We ran r²SCAN+rVV10 on Rb2Te (space group P-3m1) and found that its ΔH_f is -1.07 eV per atom.
We ran r²SCAN+U on Rb2AgMnF6 (space group I4/mmm) and found that its ΔH_f is -2.64 eV per atom.
We ran r²SCAN+rVV10 on K4CrAsP2 (space group I4/m) and found that its ΔH_f is -0.46 eV per atom.
We ran r²SCAN+U on LiCrVF6 (space group P-31c) and found that its ΔH_f is -3.09 eV per atom.
When Cs4CuO4 (space group P-43m) is calculated with r2SCAN meta-GGA, the ΔH_f is -0.98 eV per atom.
When BaMnS3 (space group P63/mmc) is calculated with DFT (PBE), the ΔH_f is -1.22 eV per atom.
When AgTcCl6 (space group P-1) is calculated with r2SCAN meta-GGA, the ΔH_f is -0.80 eV per atom.
When Mn3Se2Br2 (space group Imma) is calculated with r²SCAN+rVV10, the ΔH_f is -0.97 eV per atom.
When Ti3Rh5 (space group Pbam) is calculated with DFT (PBE), the ΔH_f is -0.78 eV per atom.
We ran r²SCAN+rVV10 on Zr3Cd (space group Pm-3m) and found that its ΔH_f is -0.09 eV per atom.
When PCl9 (space group P4/nmm) is calculated with r²SCAN+D4, the ΔH_f is -0.55 eV per atom.
We ran r²SCAN+rVV10 on BaP2 (space group C2221) and found that its ΔH_f is -0.96 eV per atom.
We ran r2SCAN meta-GGA on RbAgGe2S5 (space group P2221) and found that its ΔH_f is -0.58 eV per atom.
We ran r²SCAN+rVV10 on Tl3Cl5 (space group P-42m) and found that its ΔH_f is -0.97 eV per atom.
When RhAsP (space group P21/c) is calculated with r2SCAN meta-GGA, the ΔH_f is -0.67 eV per atom.
We ran r²SCAN+rVV10 on KNbCl6 (space group R3) and found that its ΔH_f is -1.78 eV per atom.
When LiFeF4 (space group Pnc2) is calculated with r2SCAN meta-GGA, the ΔH_f is -2.80 eV per atom.
When CaYCdIn (space group F-43m) is calculated with r2SCAN meta-GGA, the ΔH_f is -0.51 eV per atom.
We ran r2SCAN meta-GGA on La3MnO3NTe (space group P4/nmm) and found that its ΔH_f is -2.68 eV per atom.
When Cs3PO3S (space group Pnma) is calculated with r2SCAN meta-GGA, the ΔH_f is -2.10 eV per atom.
We ran r²SCAN+rVV10 on Na3LaS3 (space group Pm-3m) and found that its ΔH_f is -1.69 eV per atom.
When Fe2WN3 (space group P-6m2) is calculated with r2SCAN meta-GGA, the ΔH_f is -0.25 eV per atom.
When UNb2O8 (space group Cmm2) is calculated with r2SCAN meta-GGA, the ΔH_f is -2.97 eV per atom.
When heideite (FeTi2S4) is calculated with r2SCAN meta-GGA, the ΔH_f is -1.33 eV per atom.